fluorite-type Ga2Au
functional: r2SCAN
cohesive energy: 3.24 eV per atom

CrLiGe2O6 pyroxene
functional: r2SCAN
cohesive energy: 5.01 eV per atom

triclinic RuP4
functional: r2SCAN+rVV10
cohesive energy: 4.71 eV per atom

Fe2SiO4 olivine
functional: r2SCAN
cohesive energy: 5.63 eV per atom

orthorhombic BaBr2
functional: r2SCAN
cohesive energy: 4.11 eV per atom
experiment: cohesive energy = 283.2 kcal/mol (298 K)

ScCu2 (I4/mmm)
functional: r2SCAN
cohesive energy: 4.18 eV per atom

cubic ScN
functional: r2SCAN+rVV10
cohesive energy: 6.76 eV per atom
experiment: cohesive energy = 6.7 eV per atom (rock-salt)

half-Heusler PtYSb
functional: r2SCAN
cohesive energy: 5.47 eV per atom

black orthorhombic PbCsI3
functional: r2SCAN
cohesive energy: 2.65 eV per atom

thenardite-type Cd2SiO4
functional: r2SCAN
cohesive energy: 4.65 eV per atom

NaOsO3 (Pnma)
functional: r2SCAN
cohesive energy: 4.96 eV per atom

strontianite (SrCO3)
functional: r2SCAN
cohesive energy: 6.03 eV per atom